| crystal | symmetry | theory | remark | formation energy [eV per atom] |
|---|---|---|---|---|
| Ti8Mo2NiPd | I4/mmm | PET-OMat-S (machine-learned potential) | - | -0.19 |
| Al5P2AsBi2 | I-4m2, #119 | DFT-PBEsol | - | -0.20 |
| Al4NPAs2 | Pm, #6 | DFT-PBEsol | - | -0.54 |
| MgBe2F6 | P-31m, #162 | rMS-RPBEl | - | -2.98 |
| BaSrPb2O6 | Imm2, #44 | MS2 | doubtful: it includes the strain energy of another functional's geometry | -1.91 |
| CaSr2Br6 | R-3m | DFT-r2SCAN | doubtful: it includes the strain energy of another functional's geometry | -2.47 |
| HfPt5Al4 | P4/mmm | SevenNet-0 (machine-learned potential) | - | -0.99 |
| TiRu2Sb | P4/mmm, #123 | PET-MAD-S 1.6 (machine-learned potential) | - | -0.41 |